Calculated properties

Formula & Symmetry & Method & Result \\
\hline
monoclinic Am$_{2}$RbSbS$_{8}$ & Cm, No. 8 & r2SCAN+rVV10 & Rb 4p orbital occupancy per atom 6.0; occupied Rb 4p band center relative to the Fermi level -10.30 eV; Am 6d orbital occupancy per atom 2.2; Am 5f orbital occupancy per atom 6.3; occupied Am 5f band center relative to the Fermi level -1.29 eV; Sb 5s orbital occupancy per atom 1.7 \\
monoclinic RuRb$_{2}$Br$_{4}$F$_{2}$ & C2/m, No. 12 & r2SCAN+rVV10 & Rb 4p orbital occupancy per atom 6.0; centroid of the occupied Rb 4p PDOS (E$_{VBM}$ = 0) -9.71 eV; Ru 4d orbital occupancy per atom 6.1; centroid of the occupied Ru 4d PDOS (E$_{VBM}$ = 0) -3.34 eV; Br 4p orbital occupancy per atom 5.4; centroid of the occupied Br 4p PDOS (E$_{VBM}$ = 0) -2.09 eV \\
tetragonal Al$_{2}$ZnAuLa & I$\bar{4}$m2, No. 119 & DFT (r2SCAN) & La 5d orbital occupancy per atom 2.3; occupied La 5d band center relative to the Fermi level -2.02 eV; La 4f orbital occupancy per atom 0.1; occupied La 4f band center relative to the Fermi level -1.66 eV; Au 5d orbital occupancy per atom 9.6; occupied Au 5d band center relative to the Fermi level -5.24 eV \\
trigonal Mn$_{2}$CuAc$_{3}$O$_{9}$ & P$\bar{3}$m1, No. 164 & r2SCAN+U & Cu 3d orbital occupancy per atom 9.4; occupied Cu 3d band center relative to the Fermi level -3.04 eV; Mn 3d orbital occupancy per atom 4.8; occupied Mn 3d band center relative to the Fermi level -4.64 eV; Ac 6d orbital occupancy per atom 1.0; occupied Ac 6d band center relative to the Fermi level -4.12 eV \\
monoclinic NbBeCaN$_{3}$ & P2$_{1}$/m, No. 11 & DFT (r2SCAN) & Nb 4d orbital occupancy per atom 2.8; centroid of the occupied Nb 4d PDOS (E$_{VBM}$ = 0) -3.76 eV; N 2p orbital occupancy per atom 4.3; centroid of the occupied N 2p PDOS (E$_{VBM}$ = 0) -2.62 eV \\
orthorhombic ThPoSe & Pnma, No. 62 & r2SCAN+rVV10 & Th 6d orbital occupancy per atom 2.4; Th 5f orbital occupancy per atom 0.6; centroid of the occupied Th 5f PDOS (E$_{VBM}$ = 0) -2.15 eV; Po 6p orbital occupancy per atom 4.3; centroid of the occupied Po 6p PDOS (E$_{VBM}$ = 0) -2.63 eV; Se 4p orbital occupancy per atom 4.4 \\
Sc3AgAu2 & P-3m1 & DFT (r2SCAN) & Sc 3d orbital occupancy per atom 1.9; occupied Sc 3d band center relative to the Fermi level -2.23 eV; Ag 4d orbital occupancy per atom 9.7; occupied Ag 4d band center relative to the Fermi level -5.39 eV; Au 5d orbital occupancy per atom 9.6; occupied Au 5d band center relative to the Fermi level -5.22 eV \\
orthorhombic GaZnRh$_{2}$ & Pmma, No. 51 & DFT (r2SCAN) & Rh 4d orbital occupancy per atom 8.6; occupied Rh 4d band center relative to the Fermi level -2.41 eV; Zn 3d orbital occupancy per atom 10; occupied Zn 3d band center relative to the Fermi level -6.97 eV; Ga 4s orbital occupancy per atom 1.0; occupied Ga 4s band center relative to the Fermi level -7.57 eV \\
NaCoInF6 & P-31c & r2SCAN+U & Co 3d orbital occupancy per atom 7.1; centroid of the occupied Co 3d PDOS (E$_{VBM}$ = 0) -2.02 eV; In 5s orbital occupancy per atom 0.4; centroid of the occupied In 5s PDOS (E$_{VBM}$ = 0) -6.10 eV; In 5p orbital occupancy per atom 0.5; centroid of the occupied In 5p PDOS (E$_{VBM}$ = 0) -4.60 eV \\
orthorhombic Sn$_{3}$Nb & Imm2, No. 44 & DFT (r2SCAN) & Nb 4d orbital occupancy per atom 4.4; occupied Nb 4d band center relative to the Fermi level -1.99 eV; Sn 5s orbital occupancy per atom 1.4; occupied Sn 5s band center relative to the Fermi level -7.24 eV; Sn 5p orbital occupancy per atom 2.5; occupied Sn 5p band center relative to the Fermi level -3.35 eV \\
orthorhombic SnIn$_{4}$Ca & Cmcm, No. 63 & DFT (r2SCAN) & Sn 5p orbital occupancy per atom 2.5; occupied Sn 5p band center relative to the Fermi level -2.72 eV \\
Sc2SeS2 & Immm & DFT (r2SCAN) & Sc 3d orbital occupancy per atom 1.6; Se 4p orbital occupancy per atom 4.8; centroid of the occupied Se 4p PDOS (E$_{VBM}$ = 0) -1.86 eV; S 3p orbital occupancy per atom 4.8; centroid of the occupied S 3p PDOS (E$_{VBM}$ = 0) -2.39 eV \\
BaMgInGa2 & I-4m2 & DFT (r2SCAN) & Ga 4s orbital occupancy per atom 1.3; occupied Ga 4s band center relative to the Fermi level -6.29 eV; Ga 4p orbital occupancy per atom 2.8; occupied Ga 4p band center relative to the Fermi level -2.21 eV \\
SrLaTcN4 & P21/m & DFT (r2SCAN) & N 2p orbital occupancy per atom 4.0; centroid of the occupied N 2p PDOS (E$_{VBM}$ = 0) -1.88 eV \\
tetragonal CuPt$_{2}$ScLa & I$\bar{4}$m2, No. 119 & DFT (r2SCAN) & Pt 5d orbital occupancy per atom 9.0; occupied Pt 5d band center relative to the Fermi level -3.59 eV; Cu 3d orbital occupancy per atom 9.7; occupied Cu 3d band center relative to the Fermi level -2.79 eV \\
cubic VBa$_{2}$H$_{6}$ & Fm$\bar{3}$m, No. 225 & DFT (r2SCAN) & Ba 5p orbital occupancy per atom 6.0; centroid of the occupied Ba 5p PDOS (E$_{VBM}$ = 0) -13.09 eV; V 3d orbital occupancy per atom 4.0; centroid of the occupied V 3d PDOS (E$_{VBM}$ = 0) -0.82 eV; H 1s orbital occupancy per atom 1.5; centroid of the occupied H 1s PDOS (E$_{VBM}$ = 0) -2.95 eV \\